Q: What does PET-OMat-S (machine-learned potential) give for Nd2Tl3Zn3 (Pmmm, No. 47)?
A: The bulk modulus is 50 GPa.

Q: What does PBE0@PBE give for Li2NbO6Ta (R-3, No. 148) (+3.6% biaxial strain in the (0001) plane)?
A: The calculated smallest direct gap is 5.256 eV.

Q: What does DFT-r2SCAN give for C2MgTl2 (P-3m1, No. 164)?
A: The density of states within about 0.2 eV of the Fermi level is 0.364 states/eV per atom.

Q: What does DFT-PBEsol give for Ni2OS (P4/mmm, No. 123) (remark: doubtful)?
A: The calculated band gap is 0.00 eV.

Q: What does DFT-r2SCAN give for GeO6Ti2 (C222, No. 21)?
A: The hole mass (harmonic mean over directions) is 2.328 m_e.

Task: estimate the DFT-PBEsol result for O6Pb2TaTi (I4/m, No. 87) (on the lattice of Ca2TiTaO6).
Answer: density of states within about 0.2 eV of the Fermi level 0.259 states/eV per atom

Task: estimate the DFT-PBE result for B1 zirconium mononitride (+3% biaxial strain in the (001) plane, other dimensions held).
Answer: lowest optical phonon at the zone centre (negative if imaginary) 397.2 cm⁻¹

Q: What does DFT-PBE give for B2 FeCo (Pm-3m) (remark: without LO-TO splitting)?
A: The highest zone-center phonon frequency is 241 cm⁻¹.

In experiments on unstrained SiO2 (phase not stated), the band gap is 9.0 eV (300 K).
Q: What does HSE06@PBE give for high quartz (silicon dioxide) (+2% biaxial strain in the (10-10) plane)?
A: The calculated band gap is 7.37 eV.

Task: estimate the PET-MAD-S 1.6 (machine-learned potential) result for ordered Hf0.5Ti0.5N (Pmmn, No. 59) (-2% biaxial strain in the (001) plane).
Answer: volume 10.4 Å³ per atom

Task: estimate the DFT-PBE result for Cu2Pt (P-3m1, No. 164).
Answer: volume 13.5 Å³ per atom

Q: What does DFT-PBE give for ordered Ta0.5Nb0.5N (P-6, No. 174) (-1.5% biaxial strain in the (0001) plane)?
A: The density of states within about 0.4 eV of the Fermi level is 0.130 states/eV per atom, the energy relative to the unstrained cell is 10.50 meV/atom and the mean in-plane stress, positive in tension is -9.818 GPa.

Q: What does SevenNet-l3i5 (machine-learned potential) give for B12SiSr (P4/mmm, No. 123)?
A: The volume is 10.3 Å³ per atom.

Q: What does DFT-r2SCAN give for CoF9Fe2K3 (P4/mmm, No. 123)?
A: The net magnetic moment is 0.35 μB per atom.

Q: What does DFT (LDA) give for Ag7Li (Fm-3m, No. 225) (+1.6% uniaxial strain along [110], other dimensions held)?
A: The density of states within about 0.2 eV of the Fermi level is 0.275 states/eV per atom, the energy relative to the unstrained cell is 2.127 meV/atom and the uniaxial stress, positive in tension is 2.839 GPa.

Task: estimate the DFT-PBEsol result for CuIn2S2Sb (I-4m2, No. 119).
Answer: volume 24.9 Å³ per atom

Task: estimate the DFT-PBEsol result for ordered Ta0.5Nb0.5Bi (Pc, No. 7).
Answer: formation energy 0.37 eV per atom

Task: estimate the DFT-PBE result for Sb2Sn3 (Pn-3m, No. 224).
Answer: formation energy 0.19 eV per atom

Q: What does r²SCAN+D3(BJ) give for BiKO6Ti2 (C2/m, No. 12) (remark: doubtful)?
A: The mean electron effective mass is 1.38 electron masses.

Q: What does DFT-PBE give for Hf2O8SiW (I-4m2, No. 119) (remark: doubtful)?
A: The density of states within about 0.4 eV of the Fermi level is 0.448 states/eV per atom.

Task: estimate the DFT-r2SCAN result for BLiO4Si (I-4, No. 82).
Answer: mean electron effective mass 0.56 electron masses

Q: What does DFT-PBEsol give for CuIr (R-3m, No. 166)?
A: The density is 16.38 g/cm³, the mean distance to the nearest neighbour is 2.610 Å, the lattice constant a is 2.665 Å, the lattice constant c is 12.65 Å and the mean distance from the Ir site to its 12 nearest neighbours is 2.638 Å.

Q: What does DFT-PBEsol give for cubic perovskite F3RbV?
A: The formation energy is -2.61 eV per atom.

Task: estimate the DFT-PBEsol result for Y2Al3N5 (Immm).
Answer: formation energy -1.27 eV per atom